Simulation summary

tetragonal AgGaSe2(103) covered by tetragonal CuAlTe2(103)
functional: r2SCAN+rVV10
remark: not checked against measurements
hole barrier from CuAlTe2 into AgGaSe2: 0.68 eV
electron barrier from AgGaSe2 into CuAlTe2: 1.43 eV

Ca(111)/YB2(10−11) stack
functional: r2SCAN+rVV10
work of separation (WoS): 1.68 J/m²
effective work of adhesion min(W_sep, 2γ_metal): 1.12 J/m²
contact angle: 0 deg
separation between the metal and substrate slabs: 2.26 Å

GaN/P0.7Y0.3O2.2 interface
functional: r2SCAN meta-GGA
remark: a learned potential made the glass
mass density of the insulator: 2.686 g cm⁻³
high-frequency dielectric constant of the insulator: 2.313

Cmcm Zr3AlN(001) on P4mm PbTiO3(100)
functional: r2SCAN+rVV10
minimum interfacial distance: 2.06 Å
interfacial dipole energy: -0.07 eV